Calculated properties

[PET-OMat-S (machine-learned potential)] CoFeZrSi in P4_222, no. 93 (remark: without LO-TO splitting): highest phonon wavenumber at q = 0 (without LO–TO splitting) = 333 cm^-1
[PET-OMAD-S (machine-learned potential)] Ga2CuPSe2 in I-4m2, no. 119 (remark: without LO-TO splitting): highest phonon wavenumber at q = 0 (without LO–TO splitting) = 350 cm^-1
[PET-OMat-S (machine-learned potential)] Al5CuPtAg in P4mm, no. 99 (remark: without LO-TO splitting): highest phonon wavenumber at q = 0 (without LO–TO splitting) = 300 cm^-1
[PBEsol] HgSr2PAs in Cmc2_1, no. 36 (remark: without LO-TO splitting): highest phonon wavenumber at q = 0 (without LO–TO splitting) = 250 cm^-1
[PET-OMat-S (machine-learned potential)] Mo2V7 in C2/m, no. 12 (remark: without LO-TO splitting): highest phonon wavenumber at q = 0 (without LO–TO splitting) = 258 cm^-1
[PBEsol] AgPdY2 in Fm-3m, no. 225 (remark: without LO-TO splitting): highest phonon wavenumber at q = 0 (without LO–TO splitting) = 163 cm^-1
[HSE06+D3(BJ)] C10H6O6 in C2/c, no. 15, at 4.5 GPa (remark: without LO-TO splitting): highest phonon wavenumber at q = 0 (without LO–TO splitting) = 3367 cm^-1
[PET-OMat-S (machine-learned potential)] FeRuCaGe2 in I-4m2, no. 119 (remark: without LO-TO splitting): highest phonon wavenumber at q = 0 (without LO–TO splitting) = 275 cm^-1